Calculated properties

When RuRh (C2, No. 5) (+0.5% biaxial strain parallel to (010)) is calculated with r²SCAN, the maximum first-shell bond length around ruthenium is 2.728 angstrom and the lattice strain perpendicular to the (010) planes is -0.337 %.
When Zr₂VRu₃Si₃ (Amm2, No. 38) (-2.4% biaxial strain parallel to (001)) is calculated with GGA-PBE, the maximum first-shell bond length around ruthenium is 3.033 angstrom and the lattice strain perpendicular to the (001) planes is 2.008 %.
When RuCo₄Cu (C2/m, No. 12) (+1.2% strain applied along the [100] axis) is calculated with GGA-PBE, the maximum first-shell bond length around ruthenium is 2.568 angstrom and the mean strain normal to the load axis is -0.261 %.
When RuCo2NiSi8 (C2/m) (+0.5% biaxial strain in the (010) plane) is calculated with GGA-PBE, the maximum first-shell bond length around ruthenium is 2.469 angstrom and the lattice strain perpendicular to the (010) planes is -0.542 %.
When Ru₃Cu₂NiAl₆ (Cmmm, No. 65) is calculated with r²SCAN, the maximum first-shell bond length around ruthenium is 3.033 angstrom.
When RuCoSn₂ (P2₁, No. 4) (+1% biaxial strain parallel to (010)) is calculated with GGA-PBE, the maximum first-shell bond length around ruthenium is 3.208 angstrom and the lattice strain perpendicular to the (010) planes is -0.877 %.
When BaSrRu₂O₆ (Imm2, No. 44) (-1% biaxial strain parallel to (001)) is calculated with LDA, the maximum first-shell bond length around ruthenium is 1.965 angstrom and the lattice strain perpendicular to the (001) planes is 0.879 %.
We ran GGA-PBE on TiRuIr₂O₈ (Pmmm, No. 47) (-1% biaxial strain parallel to (001)) and found that its maximum first-shell bond length around ruthenium is 1.993 angstrom and its lattice strain perpendicular to the (001) planes is 0.531 %.
We ran GGA-PBE on Ba2Ru2N3F3 (Fmm2) (-0.8% uniaxial strain along [100]) and found that its maximum first-shell bond length around ruthenium is 1.864 angstrom and its mean strain normal to the load axis is 0.338 %.
We ran GGA-PBE on TiTa₂NbRu₄ (Cmmm, No. 65) (at 8 GPa) and found that its maximum first-shell bond length around ruthenium is 3.270 angstrom and its volumetric change is -3.078 %.
We ran GGA-PBE on PbRu₃O₈ (Cmmm, No. 65) (-1.5% biaxial strain parallel to (001)) and found that its maximum first-shell bond length around ruthenium is 2.026 angstrom and its lattice strain perpendicular to the (001) planes is 1.279 %.